According to LAK on r²SCAN geometries, a Zn atom (neighbours O at 1.87, 1.94, 1.95 and 2.06 Å; nearest metal Ga at 2.87 Å; 3.35 Å from the defect) at interstitial H (charge 0; as H on metal; nearest metals Zn at 1.8 Å, Zn at 1.8 Å, Zn at 2.5 Å, Zn at 2.6 Å and Ga at 2.8 Å) in amorphous InGaZnO4 of low density (5.53 g/cm³) (remark: a learned potential made the glass; the structure isn't a minimum in HSE06; the isotropic part lacks core polarization; this form is never the stable one in HSE06) has an A_iso(⁶⁷Zn) of -6.7 MHz, a principal ⁶⁷Zn hyperfine coupling constant of smallest magnitude of -4.1 MHz, a zinc-67 principal hyperfine parameter A of intermediate magnitude of -7.5 MHz and a largest-magnitude principal value of the ⁶⁷Zn hyperfine tensor of -8.6 MHz.